Calculated properties

Within HSE06, tungsten at an interstitial site (W_i) in ordered Hf0.5Zr0.5O2 (P-1, #2) (ordered phase of the alloy) (remark: a lower state may be missing; spin-orbit coupling matters here, and is left out; less sure for a partly filled d or f shell; the host's gap may be too narrow; this method missed its lab check) is found to have a transition level above valence band (0/-2) of 4.95 eV and a transition level below conduction band (0/-2) of 0.50 eV. the Si-O bond cleavage of cluster Si(CH2OH)(OH)2-OSiH3 (modelling a low-k film or a silane monolayer) by aqueous HF (3 extra explicit H2O, [etchant] = 1 M, associative pathway) was studied in ωB97M-V/C-PCM//B3LYP-D4 (remark: this method missed its lab check; the change with temperature is unreliable), where its log10 of the Eyring rate per bond in s⁻¹ (80 °C, 1 mol/L of etchant) equals 1.7. the reaction Rh(acac)(CO)2* + H* → Rh(CO)2* + Hacac* on Rh(100) (Hacac: acetylacetone (enol), acac: acetylacetonate) was studied in harmonic transition-state theory on rev-vdW-DF2 (remark: this method missed its lab check on barriers; DFT didn't follow the whole path), where its log10 of the forward rate constant in s⁻¹ (200 °C, per site at unit coverages) equals -1.8, its log10 of the forward rate constant in s⁻¹ (300 °C, per site at unit coverages) equals 1.0, its log10 of the forward rate constant in s⁻¹ (400 °C, per site at unit coverages) equals 2.9 and its log10 of the backward rate constant in s⁻¹ (300 °C, per site at unit coverages) equals 2.9. Within PBEsol, the band of the C-C stretch of CH3 bonded to C (mixed with the rock of CH3 bonded to C; the 2nd highest in wavenumber of 3 such; one mode per cell) at the reacting site after the step O-H* + Mo(NtBu)2(NMe2)2 → O-Mo(NtBu)2(NMe2)* + HNMe2 on α-cristobalite SiO2(101) with 4.9 single silanols per nm² (1.6 nm² cell) (remark: not checked against measurements; the product may have lower forms; rough, from few k-points) is found to have an infrared intensity (per cell, summed over both in-plane directions) of 1.2 km/mol.